[PBE0-D3(BJ) on r²SCAN+rVV10 geometries] organosilicate glass (SiCOH) with 25% of the bridging O atoms replaced by CH2 (Si32C16O48H32 supercell), reaction Si-C + HF → Si-F + H-C of one molecule with one Si-C bond, a single typical 1.86 Å bond between the attacked Si (bound to 2 O, 2 C) and the leaving C (bound to 2 H, 2 Si, angles to the bond 107°, 110°, 115°) (remark: barely checked against measurements; the glass is a bond-switching model; probably about 0.2 eV too low, to judge by coupled cluster on molecules): transition-state energy relative to the gas-phase molecule and pristine glass = 1.70 eV, ΔE‡ relative to the molecule's lowest minimum beside the bond = 2.15 eV